Computed values

| Compound | Space group | Theory | Remark | Result |
|---|---|---|---|---|
| Pb2CdSeTe2 | C2/m, No. 12 | PET-OMat-S (machine-learned potential) | - | Voigt–Reuss–Hill shear modulus 14.96 GPa; E_VRH 38.32 GPa; Voigt-Reuss-Hill Poisson ratio ν_VRH 0.281; aggregate compressional wave velocity VP 2.567 km s⁻¹; isotropic aggregate VS 1.416 km s⁻¹; Debye temperature (elastic) 148.1 K |
| Sc4Rh2NiGa | R-3m, No. 166 | PET-OMat-S (machine-learned potential) | - | Voigt–Reuss–Hill shear modulus 36.05 GPa; E_VRH 97.60 GPa; elastic tensor component C11 167.3 GPa; elastic tensor component C12 89.86 GPa; elastic tensor component C13 78.05 GPa; elastic tensor component C33 174.2 GPa |
| Ir4Pt4Cu5Ni | P1 | PET-OMat-S (machine-learned potential) | - | Voigt–Reuss–Hill shear modulus 82.00 GPa; E_VRH 218.0 GPa; largest normal-mode wavenumber at the simulation cell's Brillouin-zone center 230.0 cm-1; E_mix (ref. Ir2Pt2Cu3 and Ir2Pt2Ni3, both C2/m) -0.260 meV per atom; Voigt-Reuss-Hill Poisson ratio ν_VRH 0.329; aggregate compressional wave velocity VP 4.411 km s⁻¹ |
| GaAl3AsP2Bi | Cm, No. 8 | HSE06 | - | Voigt–Reuss–Hill shear modulus 42.04 GPa; E_VRH 105.5 GPa; E_mix (ref. GaAl3P3Bi and GaAl3As3Bi, both R3m) 2.766 meV per atom; Voigt-Reuss-Hill Poisson ratio ν_VRH 0.255; aggregate compressional wave velocity VP 5.405 km s⁻¹; isotropic aggregate VS 3.102 km s⁻¹ |
| RbNaCuAs | P2_1/m, No. 11 | r2SCAN | - | Voigt–Reuss–Hill shear modulus 9.86 GPa; E_VRH 24.82 GPa; Voigt-Reuss-Hill Poisson ratio ν_VRH 0.259; aggregate compressional wave velocity VP 2.858 km s⁻¹; isotropic aggregate VS 1.630 km s⁻¹; Debye temperature (elastic) 178.4 K |
| ordered YAgSe0.75S0.25Te | Cm, No. 8 | MACE-MPA-0 (machine-learned potential) | - | Voigt–Reuss–Hill shear modulus 14.14 GPa; E_VRH 38.84 GPa; largest normal-mode wavenumber at the simulation cell's Brillouin-zone center 252.2 cm-1; E_mix (ref. YAgSeTe and YAgSTe, both R-3m) 1.916 meV per atom; Voigt-Reuss-Hill Poisson ratio ν_VRH 0.374; aggregate compressional wave velocity VP 3.439 km s⁻¹ |
| zinc-blende ScN | F-43m | r2SCAN | - | Voigt–Reuss–Hill shear modulus 48.10 GPa; E_VRH 130.3 GPa; elastic tensor component C11 182.3 GPa; elastic tensor component C12 133.4 GPa; elastic tensor component C44 75.45 GPa; Voigt-Reuss-Hill Poisson ratio ν_VRH 0.355 |
| ordered Mg0.5Cd0.25Zn0.25O | Cmmm, No. 65 | MACE-MPA-0 (machine-learned potential) | - | Voigt–Reuss–Hill shear modulus 67.97 GPa; E_VRH 176.7 GPa; largest normal-mode wavenumber at the simulation cell's Brillouin-zone center 542.7 cm-1; E_mix (ref. Cd3ZnO4 and Mg3ZnO4, both Cmmm) 57.56 meV per atom; Voigt-Reuss-Hill Poisson ratio ν_VRH 0.300; aggregate compressional wave velocity VP 6.554 km s⁻¹ |
| Ga13CN | R3m, No. 160 | r2SCAN | - | Voigt–Reuss–Hill shear modulus 44.87 GPa; E_VRH 112.7 GPa; Voigt-Reuss-Hill Poisson ratio ν_VRH 0.255; aggregate compressional wave velocity VP 5.035 km s⁻¹; isotropic aggregate VS 2.886 km s⁻¹; Debye temperature (elastic) 356.7 K |
| NbMoO4 | I-4m2, No. 119 | PET-OMAD-S (machine-learned potential) | - | Voigt–Reuss–Hill shear modulus 76.35 GPa; E_VRH 203.3 GPa; elastic tensor component C11 660.2 GPa; elastic tensor component C12 102.1 GPa; elastic tensor component C13 42.10 GPa; elastic tensor component C33 283.0 GPa |
| KMnSbI6 | P312 | MACE-MPA-0 (machine-learned potential) | - | Voigt–Reuss–Hill shear modulus 4.66 GPa; E_VRH 12.15 GPa; elastic tensor component C11 24.17 GPa; elastic tensor component C12 11.41 GPa; elastic tensor component C13 6.02 GPa; elastic tensor component C33 9.83 GPa |
| ordered ZnAl0.5Ga1.5Se2S2 | P222, No. 16 | PBEsol | - | Voigt–Reuss–Hill shear modulus 30.12 GPa; E_VRH 75.84 GPa; largest normal-mode wavenumber at the simulation cell's Brillouin-zone center 438.5 cm-1; E_mix (ref. ZnGa2Se2S2 and ZnAl2Se2S2, both P-42m) -8.770 meV per atom; Voigt-Reuss-Hill Poisson ratio ν_VRH 0.259; aggregate compressional wave velocity VP 4.574 km s⁻¹ |
| RbMgCrF6 | P312 | PBEsol | - | Voigt–Reuss–Hill shear modulus 16.89 GPa; E_VRH 44.11 GPa; elastic tensor component C11 78.36 GPa; elastic tensor component C12 36.55 GPa; elastic tensor component C13 21.37 GPa; elastic tensor component C33 44.89 GPa |
| Ta2Ni3 | P4/nmm, No. 129 | MACE-MPA-0 (machine-learned potential) | - | Voigt–Reuss–Hill shear modulus 76.03 GPa; E_VRH 199.7 GPa; elastic tensor component C11 225.8 GPa; elastic tensor component C12 159.4 GPa; elastic tensor component C13 129.0 GPa; elastic tensor component C33 325.8 GPa |
| Pt2Al | Pnma, No. 62 | EAM (force field) | doubtful: it relaxed to a cell whose proportions differ from the given one's by over 8% | Voigt–Reuss–Hill shear modulus 58.37 GPa; E_VRH 161.3 GPa; Voigt-Reuss-Hill Poisson ratio ν_VRH 0.382; aggregate compressional wave velocity VP 4.454 km s⁻¹; isotropic aggregate VS 1.949 km s⁻¹; Debye temperature (elastic) 265.5 K |
| Ge3Se5O | P1, No. 1 | SevenNet-0 (machine-learned potential) | - | Voigt–Reuss–Hill shear modulus 11.76 GPa; E_VRH 30.52 GPa; largest normal-mode wavenumber at the simulation cell's Brillouin-zone center 673.1 cm-1; E_mix (ref. GeO2 and GeSe2, both P3121) 53.79 meV per atom; Voigt-Reuss-Hill Poisson ratio ν_VRH 0.298; aggregate compressional wave velocity VP 3.067 km s⁻¹ |
| Nb2Mn3Ge | R-3m, No. 166 | PET-OMat-S (machine-learned potential) | - | Voigt–Reuss–Hill shear modulus 83.33 GPa; E_VRH 211.7 GPa; elastic tensor component C11 250.9 GPa; elastic tensor component C12 92.62 GPa; elastic tensor component C13 98.09 GPa; elastic tensor component C33 312.1 GPa |
| Cd2HgSeTe2 | I-4m2, No. 119 | r2SCAN | - | Voigt–Reuss–Hill shear modulus 14.28 GPa; E_VRH 38.65 GPa; elastic tensor component C11 68.10 GPa; elastic tensor component C12 26.46 GPa; elastic tensor component C13 38.30 GPa; elastic tensor component C33 53.57 GPa |
| BaSrSnTiO6 | F-43m, No. 216 | rigid-ion Morse (force field) | - | Voigt–Reuss–Hill shear modulus 90.58 GPa; E_VRH 228.6 GPa; largest normal-mode wavenumber at the simulation cell's Brillouin-zone center 832.7 cm-1; Voigt-Reuss-Hill Poisson ratio ν_VRH 0.262; aggregate compressional wave velocity VP 6.734 km s⁻¹; isotropic aggregate VS 3.825 km s⁻¹ |
| PuGa2 | Fd-3m, No. 227 | PET-OMat-S (machine-learned potential) | - | Voigt–Reuss–Hill shear modulus 33.78 GPa; E_VRH 85.95 GPa; elastic tensor component C11 121.9 GPa; elastic tensor component C12 33.34 GPa; elastic tensor component C44 28.15 GPa; largest normal-mode wavenumber at the simulation cell's Brillouin-zone center 245.4 cm-1 |
| zirconium tungstate | P-3m1, No. 164 | PET-OMat-S+D3(BJ) (machine-learned potential) | doubtful: the cell is unstable against strain in DFT | Voigt–Reuss–Hill shear modulus 7.47 GPa; E_VRH 21.03 GPa; elastic tensor component C11 96.44 GPa; elastic tensor component C12 64.92 GPa; elastic tensor component C13 25.27 GPa; elastic tensor component C33 25.61 GPa |
| Cs2Ca2H2ClF3 | Fmmm, No. 69 | HSE06 | - | Voigt–Reuss–Hill shear modulus 21.99 GPa; E_VRH 54.37 GPa; Voigt-Reuss-Hill Poisson ratio ν_VRH 0.236; aggregate compressional wave velocity VP 4.322 km s⁻¹; isotropic aggregate VS 2.540 km s⁻¹; Debye temperature (elastic) 301.7 K |
| yttrium(III) selenide | C2/c, No. 15 | SevenNet-0+D3(BJ) (machine-learned potential) | - | Voigt–Reuss–Hill shear modulus 24.29 GPa; E_VRH 61.78 GPa; Voigt-Reuss-Hill Poisson ratio ν_VRH 0.272; aggregate compressional wave velocity VP 3.956 km s⁻¹; isotropic aggregate VS 2.215 km s⁻¹; Debye temperature (elastic) 242.2 K |
| Rb2NiBr5 | I4mm, No. 107 | MACE-MPA-0 (machine-learned potential) | - | Voigt–Reuss–Hill shear modulus 4.60 GPa; E_VRH 11.77 GPa; elastic tensor component C11 14.94 GPa; elastic tensor component C12 5.00 GPa; elastic tensor component C13 6.27 GPa; elastic tensor component C33 14.82 GPa |
| Ca2Pd4AgSb3 | P-4m2, No. 115 | MACE-MPA-0 (machine-learned potential) | - | Voigt–Reuss–Hill shear modulus 13.57 GPa; E_VRH 38.30 GPa; elastic tensor component C11 85.38 GPa; elastic tensor component C12 53.22 GPa; elastic tensor component C13 74.11 GPa; elastic tensor component C33 102.4 GPa |
| ZrNi2Ge3 | I4/mmm, No. 139 | PET-OMat-S (machine-learned potential) | - | Voigt–Reuss–Hill shear modulus 60.13 GPa; E_VRH 156.2 GPa; elastic tensor component C11 204.4 GPa; elastic tensor component C12 67.93 GPa; elastic tensor component C13 99.42 GPa; elastic tensor component C33 235.0 GPa |
| NbMo2 | Fd-3m | PET-OMat-S (machine-learned potential) | - | Voigt–Reuss–Hill shear modulus 34.42 GPa; E_VRH 97.90 GPa; elastic tensor component C11 245.9 GPa; elastic tensor component C12 190.6 GPa; elastic tensor component C44 39.84 GPa; largest normal-mode wavenumber at the simulation cell's Brillouin-zone center 337.6 cm-1 |
| ordered NpAs0.5P0.5 | P4/mmm, No. 123 | MACE-MPA-0 (machine-learned potential) | - | Voigt–Reuss–Hill shear modulus 19.66 GPa; E_VRH 55.68 GPa; E_mix (ref. NpAs and NpP, both Pm-3m) 17.40 meV per atom; Voigt-Reuss-Hill Poisson ratio ν_VRH 0.416; aggregate compressional wave velocity VP 3.403 km s⁻¹; isotropic aggregate VS 1.289 km s⁻¹ |
| ordered CdSn0.25Ge0.75As2 | I-4m2, No. 119 | PET-OMAD-S (machine-learned potential) | - | Voigt–Reuss–Hill shear modulus 23.00 GPa; E_VRH 60.76 GPa; largest normal-mode wavenumber at the simulation cell's Brillouin-zone center 252.9 cm-1; E_mix (ref. CdGeAs2 and CdSnAs2, both P-4m2) 3.598 meV per atom; Voigt-Reuss-Hill Poisson ratio ν_VRH 0.321; aggregate compressional wave velocity VP 3.963 km s⁻¹ |
| Hf6TiN7 | I4/mmm, No. 139 | MACE-MPA-0 (machine-learned potential) | - | Voigt–Reuss–Hill shear modulus 131.8 GPa; E_VRH 341.8 GPa; elastic tensor component C11 453.6 GPa; elastic tensor component C12 222.2 GPa; elastic tensor component C13 166.9 GPa; elastic tensor component C33 500.6 GPa |
| Hf4RhIn | P4/mmm, No. 123 | PET-OMat-S (machine-learned potential) | - | Voigt–Reuss–Hill shear modulus 49.72 GPa; E_VRH 130.3 GPa; elastic tensor component C11 176.3 GPa; elastic tensor component C12 75.16 GPa; elastic tensor component C13 96.66 GPa; elastic tensor component C33 140.9 GPa |
| Zr4TaN4 | I4/m, No. 87 | PET-MAD-S 1.6 (machine-learned potential) | - | Voigt–Reuss–Hill shear modulus 125.9 GPa; E_VRH 315.4 GPa; elastic tensor component C11 409.4 GPa; elastic tensor component C12 150.0 GPa; elastic tensor component C13 87.64 GPa; elastic tensor component C33 445.0 GPa |